crystal; system; functional; remark; result
an adlayer of NH on Si-terminated hexagonal MoSi2(10-11); 1.07 nm² cell; r2SCAN+rVV10//rev-vdW-DF2; "not checked against measurements; the surface itself rearranges; at best metastable in rev-vdW-DF2"; mean formation energy per adsorbate (18.7 per nm², against NH3(g) and H2(g)) -0.21 eV
an adlayer of atomic Cl on Si-terminated C49-TiSi2(021) (axes a < c < b); 1.36 nm² cell; r2SCAN+rVV10//rev-vdW-DF2; not checked against measurements; "mean formation energy per adsorbate (0.7 per nm², against Cl2(g)) -2.55 eV; mean formation energy per adsorbate (3.7 per nm², against Cl2(g)) -2.50 eV; mean formation energy per adsorbate (5.2 per nm², against Cl2(g)) -2.42 eV; mean formation energy per adsorbate (7.4 per nm², against Cl2(g)) -2.30 eV"
adlayer of atomic Mo on Mo/N-terminated β-Mo2N(001); slab area 1.08 × 10⁻¹⁴ cm² per cell; rev-vdW-DF2; "not checked against measurements; lies above a mixture of thinner and denser layers in rev-vdW-DF2"; "mean formation energy per adsorbate (3.7 per nm², against Mo(s)) 1.30 eV; mean formation energy per adsorbate (5.6 per nm², against Mo(s)) 1.12 eV; mean formation energy per adsorbate (13.0 per nm², against Mo(s)) 0.80 eV; mean formation energy per adsorbate (16.7 per nm², against Mo(s)) 0.57 eV"
NH* on Mo(321); slab area 1.11 × 10⁻¹⁴ cm² per cell; RPBE//rev-vdW-DF2; "the surface itself rearranges; a forced packing, past saturation"; mean formation energy per adsorbate (21.6 per nm², against NH3(g) and H2(g)) 0.58 eV
an adlayer of CH3O on Hf/N-terminated HfN(100); 1.03 nm² cell; optB88-vdW//rev-vdW-DF2; "not checked against measurements; the surface itself rearranges; lies above a mixture of thinner and denser layers in rev-vdW-DF2; the program warned about an electronic state"; mean formation energy per adsorbate (10.7 per nm², against CH4(g), H2O(g) and H2(g)) -0.62 eV
atomic I adlayer on Co/Si-terminated CoSi(100); slab area 1.17 × 10⁻¹⁴ cm² per cell; RPBE//rev-vdW-DF2; not checked against measurements; "mean formation energy per adsorbate (0.9 per nm², against I2(g)) -1.19 eV; mean formation energy per adsorbate (1.7 per nm², against I2(g)) -1.19 eV; mean formation energy per adsorbate (2.6 per nm², against I2(g)) -1.17 eV; mean formation energy per adsorbate (3.4 per nm², against I2(g)) -1.16 eV; mean formation energy per adsorbate (4.3 per nm², against I2(g)) -1.14 eV; mean formation energy per adsorbate (5.1 per nm², against I2(g)) -1.12 eV"
layer of C adatoms on the Al-terminated (100) surface of NiAl; slab area 1.0 × 10⁻¹⁴ cm² per cell; RPBE//rev-vdW-DF2; not checked against measurements; "mean formation energy per adsorbate (1.0 per nm², against CH4(g) and H2(g)) 1.34 eV; mean formation energy per adsorbate (4.0 per nm², against CH4(g) and H2(g)) 1.67 eV; mean formation energy per adsorbate (6.0 per nm², against CH4(g) and H2(g)) 1.92 eV; mean formation energy per adsorbate (8.0 per nm², against CH4(g) and H2(g)) 2.04 eV; mean formation energy per adsorbate (12.1 per nm², against CH4(g) and H2(g)) 2.63 eV"
OH adlayer/ε-TaN(10-11) (N-terminated); slab area 1.12 × 10⁻¹⁴ cm² per cell; optB88-vdW//rev-vdW-DF2; "not checked against measurements; at best metastable in rev-vdW-DF2"; "mean formation energy per adsorbate (11.6 per nm², against H2O(g) and H2(g)) -1.48 eV; mean formation energy per adsorbate (12.5 per nm², against H2O(g) and H2(g)) -1.31 eV"
an adlayer of (CH3)3CN on Al-terminated Al3Ta(110); 1.86 nm² cell; optB88-vdW//rev-vdW-DF2; "not checked against measurements; lies above a mixture of thinner and denser layers in rev-vdW-DF2"; mean formation energy per adsorbate (3.8 per nm², against CH4(g), NH3(g) and H2(g)) 1.94 eV
cyclopentadienyl adsorbates on cobalt (0001); slab area 0.85 × 10⁻¹⁴ cm² per cell; rev-vdW-DF2; "not checked against measurements; a forced packing, past saturation"; mean formation energy per adsorbate (4.7 per nm², against CH4(g) and H2(g)) 5.48 eV
an adlayer of SiH on Si-terminated NiSi2(111); 1.15 nm² cell; rev-vdW-DF2; "not checked against measurements; the surface itself rearranges"; mean formation energy per adsorbate (7.8 per nm², against SiH4(g) and H2(g)) -0.36 eV
layer of adsorbed OH on silicon-terminated Mo5Si3 (110); slab area 1.01 × 10⁻¹⁴ cm² per cell; RPBE//rev-vdW-DF2; "not checked against measurements; at best metastable in rev-vdW-DF2"; mean formation energy per adsorbate (15.9 per nm², against H2O(g) and H2(g)) -0.18 eV
adlayer of acac on Si-terminated PtSi(011) (axes b < a < c); 1.58 nm² cell, acac: acetylacetonate; r2SCAN+rVV10//rev-vdW-DF2; "not checked against measurements; the program warned about an electronic state"; mean formation energy per adsorbate (2.5 per nm², against CH4(g), H2O(g) and H2(g)) 3.72 eV
EtCp overlayer on the (111) face of iridium; slab area 1.03 × 10⁻¹⁴ cm² per cell; optB88-vdW//rev-vdW-DF2; not checked against measurements; "mean formation energy per adsorbate (1.0 per nm², against CH4(g) and H2(g)) 4.76 eV; mean formation energy per adsorbate (1.9 per nm², against CH4(g) and H2(g)) 4.91 eV; mean formation energy per adsorbate (2.9 per nm², against CH4(g) and H2(g)) 5.21 eV"
CN* on Ru(0001); slab area 1.02 × 10⁻¹⁴ cm² per cell; rev-vdW-DF2; -; "mean formation energy per adsorbate (1.0 per nm², against CH4(g), NH3(g) and H2(g)) 1.68 eV; mean formation energy per adsorbate (2.0 per nm², against CH4(g), NH3(g) and H2(g)) 1.70 eV; mean formation energy per adsorbate (3.9 per nm², against CH4(g), NH3(g) and H2(g)) 1.74 eV; mean formation energy per adsorbate (4.9 per nm², against CH4(g), NH3(g) and H2(g)) 1.84 eV; mean formation energy per adsorbate (6.9 per nm², against CH4(g), NH3(g) and H2(g)) 2.02 eV; mean formation energy per adsorbate (7.9 per nm², against CH4(g), NH3(g) and H2(g)) 2.11 eV"
NH2-covered N/Ti-terminated TiN(100); slab area 1.07 × 10⁻¹⁴ cm² per cell; r2SCAN+rVV10//rev-vdW-DF2; "not checked against measurements; the surface itself rearranges; at best metastable in rev-vdW-DF2; a forced packing, past saturation"; mean formation energy per adsorbate (13.0 per nm², against NH3(g) and H2(g)) 0.02 eV
an adlayer of SiH3 on Ni-terminated δ-Ni2Si(100) (axes b < a < c); 1.05 nm² cell; rev-vdW-DF2; "not checked against measurements; at best metastable in rev-vdW-DF2"; mean formation energy per adsorbate (6.7 per nm², against SiH4(g) and H2(g)) -0.92 eV
layer of adsorbed acetylacetonate ligands on the Al/Co-terminated CoAl(110) surface; 0.91 nm² cell, acac: acetylacetonate; RPBE//rev-vdW-DF2; "not checked against measurements; a forced packing, past saturation"; mean formation energy per adsorbate (4.4 per nm², against CH4(g), H2O(g) and H2(g)) 7.27 eV
Al adlayer on the Ni(111) surface; slab area 0.85 × 10⁻¹⁴ cm² per cell; rev-vdW-DF2; "not checked against measurements; at best metastable in rev-vdW-DF2; lies above a mixture of thinner and denser layers in rev-vdW-DF2"; mean formation energy per adsorbate (16.5 per nm², against Al(s)) -0.57 eV
layer of N adatoms on the Si-terminated (111) surface of CoSi2; slab area 1.12 × 10⁻¹⁴ cm² per cell; r2SCAN+rVV10//rev-vdW-DF2; "not checked against measurements; the surface itself rearranges; lies above a mixture of thinner and denser layers in rev-vdW-DF2; may be too high, as it was run without spin"; mean formation energy per adsorbate (3.6 per nm², against N2(g)) 0.16 eV
an adlayer of NiCp on Ni/Si-terminated NiSi(111); 1.54 nm² cell; RPBE//rev-vdW-DF2; "not checked against measurements; a forced packing, past saturation"; mean formation energy per adsorbate (5.2 per nm², against Ni(s), CH4(g) and H2(g)) 7.11 eV
N adlayer on the Rh(211) surface; slab area 1.07 × 10⁻¹⁴ cm² per cell; RPBE//rev-vdW-DF2; "the surface itself rearranges; may be far too high, as forms that rebuild the surface were set aside"; mean formation energy per adsorbate (15.0 per nm², against N2(g)) 0.90 eV
Si-terminated tetragonal WSi2(112) with an adlayer of Br atoms; slab area 1.24 × 10⁻¹⁴ cm² per cell; RPBE//rev-vdW-DF2; not checked against measurements; "mean formation energy per adsorbate (0.8 per nm², against Br2(g)) -1.81 eV; mean formation energy per adsorbate (3.2 per nm², against Br2(g)) -1.75 eV; mean formation energy per adsorbate (4.8 per nm², against Br2(g)) -1.69 eV"
an adlayer of atomic Cl on Pt(111); 1.29 nm² cell; optB88-vdW//rev-vdW-DF2; -; "mean formation energy per adsorbate (0.8 per nm², against Cl2(g)) -1.43 eV; mean formation energy per adsorbate (3.1 per nm², against Cl2(g)) -1.34 eV; mean formation energy per adsorbate (4.7 per nm², against Cl2(g)) -1.33 eV; mean formation energy per adsorbate (6.2 per nm², against Cl2(g)) -1.30 eV; mean formation energy per adsorbate (7.8 per nm², against Cl2(g)) -1.22 eV; mean formation energy per adsorbate (9.3 per nm², against Cl2(g)) -1.13 eV"